DFT results

[DFT-r2SCAN] Mg-Zn-In compound Mg2Zn2In (space group P4/mbm): imaginary part of the interband dielectric function at 0.5 eV = 41, imaginary part of the interband dielectric function at 0.75 eV = 25, imaginary part of the interband dielectric function at 1 eV = 52, imaginary part of the interband dielectric function at 1.25 eV = 83, imaginary part of the interband dielectric function at 1.5 eV = 43, imaginary part of the interband dielectric function at 2 eV = 15
[DFT-r2SCAN] Rb2ReO4 (space group C2/m): average volume per atom = 20.4 A^3/atom
[DFT-r2SCAN] Sr2AcReO6 (space group P-1): conduction-band effective mass = 1.50 m_e
[DFT-HSE06] La-Rh-Cu-Sn compound La2Rh3CuSn4 (space group P-4m2): theoretical bandgap energy = 0.00 eV
[r2SCAN+rVV10] potassium calcium bromide KCa2Br5 (space group Immm): conduction-band density-of-states effective mass = 0.39 m_e, conduction-band effective DOS at 300 K = 6.1e+18 cm⁻³, energy distance from the lowest conduction band to the next = 0.26 eV, hole mass = 6.1 m_e, density of states effective mass of holes = 8.2 m_e, NV (300 K) = 5.9e+20 cm⁻³
[DFT-r2SCAN] RbK2YbV2O8 (space group P-3m1): electron effective mass in the ab plane = 34 m_e
[r2SCAN+rVV10] bismuth zirconium selenide BiZr2Se6 (space group C2/m): ΔEf = -1.08 eV per atom
[DFT-r2SCAN] Ir-In-Sn compound IrIn2Sn (space group Cmcm): R(450 nm) = 54 %, R(550 nm) = 57 %, R(633 nm) = 58 %, R(650 nm) = 58 %